| compound | space group | system | functional | remark | formation energy [eV atom⁻¹] | experiment |
|---|---|---|---|---|---|---|
| BPt₂Yb | P6₂22, #180 | - | r²SCAN | - | -0.98 | - |
| AsClSe | C2/m, #12 | freestanding sheet, 1 layer | PET-OMat-S+D3(BJ) (machine-learned potential) | - | -0.42 | - |
| AlC₄HfTa₂ | P1, #1 | - | r²SCAN | - | -0.61 | - |
| Ru₂Ta₃W | Imma, #74 | - | PET-OMAD-S (machine-learned potential) | - | -0.30 | - |
| ordered Cs₁.₅Rb₁.₅Bi | P3m1, #156 | - | r²SCAN | - | -0.50 | - |
| AlTiSiN | P63mc | - | DFT-LDA | doubtful: it includes the strain energy of another functional's geometry | -0.70 | - |
| Co₆Fe₅Ga | Immm, #71 | - | r²SCAN | doubtful: it includes the strain energy of another functional's geometry | -0.24 | - |
| Ga₃InSe₃Te | Cm, #8 | - | r2SCAN+D3(BJ) | - | -0.57 | - |
| Co₆Cu₂IrRu₆ | Cm, #8 | - | PET-OMat-S (machine-learned potential) | not the ground state | 0.21 | - |
| ordered InP₀.₆As₀.₄ | R-3m, #166 | - | HSE | doubtful: it includes the strain energy of another functional's geometry | -0.04 | - |
| AsGa₃In₃N₅ | Cm, #8 | - | PET-OMat-S (machine-learned potential) | - | 0.01 | - |
| Cs₃FrH₄O₄ | P1, #1 | - | HSE | - | -1.28 | - |
| Co2Cu2Ni | C2/m | - | r2SCAN+rVV10 | - | 0.10 | - |
| Ta5Pt | Cmmm | - | r²SCAN | - | -0.25 | - |
| Se₂Si | P2₁/c, #14 | - | HSE06+D3(BJ) | - | -0.50 | Se2Si (phase not stated): formation enthalpy -177.6 kJ/mol (single crystal, 298.15 K, fluorine combustion calorimetry) |
| Ge₂Mg₃ | P4/mbm, #127 | - | AM05 | doubtful: it includes the strain energy of another functional's geometry | -0.15 | - |
| Rb2Co2NiS4 | Fmmm | - | SevenNet-l3i5 (machine-learned potential) | doubtful: it relaxed to a cell whose proportions differ from the given one's by over 8% | -0.68 | - |
| Sn4PtS8Se2 | Cm | - | rVV10 | - | -0.46 | - |
| vacancy-ordered double perovskite Rb2SnCl6 | Fm-3m | - | r²SCAN | - | -1.76 | formation enthalpy -1.761 eV/atom (single crystal, 298 K) |
| AuNiTi₂ | P4mm, #99 | - | HSE | doubtful: it includes the strain energy of another functional's geometry | -0.35 | - |
| Sb₃Sc₂TeY₂ | Cmmm, #65 | - | r²SCAN | - | -1.31 | - |
| Au₂InLa | P6₃/mmc, #194 | - | AM05 | doubtful: it includes the strain energy of another functional's geometry | -0.66 | - |
| Br₂Cs₄O | I4/mmm, #139 | - | MACE-MPA-0 (machine-learned potential) | - | -1.55 | - |
| BaOSb₂Sr₃ | I4mm, #107 | - | MACE-MPA-0 (machine-learned potential) | - | -1.63 | - |
| Nb₂O₆Ta | P4₂/mnm, #136 | - | r²SCAN | - | -2.81 | - |
| ordered Ta₀.₇₅Nb₀.₂₅Zn₃ | P-6m2, #187 | - | SevenNet-l3i5 (machine-learned potential) | - | 0.02 | - |
| Al₅Pd₂Zr | I4/mmm, #139 | - | r2SCAN+D3(BJ)-ATM | - | -0.74 | - |
| Br₄Cu₂KLi | I222, #23 | - | GGA-PBEsol | - | -1.02 | - |
| O₃SSi₂ | C2, #5 | - | AM05 | doubtful: it includes the strain energy of another functional's geometry | -2.18 | - |
| CdHg4SeTe4 | Imm2 | - | mBEEF | doubtful: it includes the strain energy of another functional's geometry | -0.30 | - |
| W2Co3Cu2Ni | C2 | - | SevenNet-0 (machine-learned potential) | - | 0.10 | - |
| Co₂Ni₄Pd₃ | C2/m, #12 | - | SevenNet-0 (machine-learned potential) | - | 0.09 | - |